Computed values

Formula; Symmetry; Functional; Result
AgTcF5; C2/c; r²SCAN; "electron effective mass along [001] 0.52 m0; me* (⊥ bc) 24 m0; conduction-band effective mass along b 41 m0"
Zr2V4Al3N3; C2/c; r²SCAN; net spin moment 0.00 Bohr magnetons per atom
Ba-Sr-In compound BaSr3In3; R-3m; r²SCAN; "stiffness matrix element C11 45.7 GPa; stiffness matrix element C12 14.5 GPa; stiffness matrix element C13 12.5 GPa; stiffness matrix element C33 50.2 GPa; stiffness matrix element C44 13.4 GPa; stiffness matrix element C14 4.0 GPa"
Au-Al compound Au7Al5; C2/m; r²SCAN; resistivity–mean free path product along the worst axis 16.4 ×10⁻¹⁶ Ω m²